{"formula": "Sc3InAl2N6", "sg": "Pmmm", "xc": "r²SCAN", "mean electron mass [m_e]": 0.32}
{"formula": "CsKRb2Mg4Sb4", "sg": "I4mm", "xc": "vdW-DF3-opt1", "mean electron mass [m_e]": 0.28}
{"formula": "BaSrCu2S2F2", "sg": "P4mm", "xc": "BEEF-vdW", "mean electron mass [m_e]": 0.36}
{"formula": "Ca2La2Ag2SeS5", "sg": "Cm", "xc": "MS1", "mean electron mass [m_e]": 0.50}
{"formula": "BaTiAs2S8", "sg": "P-3", "xc": "HSE", "mean electron mass [m_e]": 1.26}
{"formula": "CuHg2AlTeS3", "sg": "P1", "xc": "r²SCAN", "mean electron mass [m_e]": 0.10}
{"formula": "In2HfCl2Br4", "sg": "C2/m", "xc": "rev-vdW-DF2", "mean electron mass [m_e]": 1.33}
{"formula": "Ba3SrHf2S8", "sg": "C2", "xc": "rev-vdW-DF2", "remark": "doubtful", "mean electron mass [m_e]": 1.79}
{"formula": "CaZrO3", "sg": "R-3c", "xc": "LDA (VWN)", "mean electron mass [m_e]": 0.69}
{"formula": "Na2CaCl4", "sg": "Cmmm", "xc": "BEEF-vdW", "mean electron mass [m_e]": 0.44}
{"formula": "Al5PSb4", "sg": "R3m", "xc": "HSE", "mean electron mass [m_e]": 0.18}
{"formula": "LiHg2TlSe2S2", "sg": "C2", "xc": "HISS", "mean electron mass [m_e]": 0.14}